Computed values

ordered W0.5Mo0.5SSe (space group Cm) / DFT (LDA) / m_h* (harmonic average over directions) 0.872 m0
MoTe4Br (space group P-1), freestanding sheet, 2L / rVV10 (remark: doubtful) / m_h* (harmonic average over directions) 0.832 m0
Na2H6SeSO10 (space group P1) / DFT-PBEsol (remark: doubtful) / m_h* (harmonic average over directions) 7.950 m0
Sn4PbSrBa2O12 (space group I4/mmm) / DFT-PBE (remark: doubtful) / m_h* (harmonic average over directions) 1.089 m0
TaScO4 (space group I-4m2) / MS2 (remark: doubtful) / m_h* (harmonic average over directions) 1.852 m0
CsGeBr2Cl (space group Cm) / DFT-r2SCAN / m_h* (harmonic average over directions) 0.192 m0 / energy relative to the composition-weighted average of CsGeCl3 and CsGeBr3 in their R3m forms 1.366 meV/atom
ordered Sn0.5Ge0.5SSe (space group Pm) / SCAN (remark: doubtful) / m_h* (harmonic average over directions) 0.555 m0
CdZnMgO3 (space group Cm) / PBE+D3 / m_h* (harmonic average over directions) 0.607 m0 / energy relative to the composition-weighted average of MgZn2O3 and MgCd2O3 in their Cm forms 0.019 meV/atom
Zn2Cd2Mg2S5O (space group Cm) / PBE+D3(BJ) / m_h* (harmonic average over directions) 0.578 m0 / energy relative to the composition-weighted average of MgCdZnO3 and MgCdZnS3 in their Cmc21 forms 23.05 meV/atom
ordered Mg0.5Zn0.5Cl2 (space group C2/m) / DFT (LDA) (remark: doubtful) / m_h* (harmonic average over directions) 1.066 m0
Al3In3As5P (space group Cm) / PBEsol+D3(BJ) / m_h* (harmonic average over directions) 0.152 m0
PtHfS2Se2 (space group Pm), freestanding sheet, 1-layer / optB88-vdW / m_h* (harmonic average over directions) 0.331 m0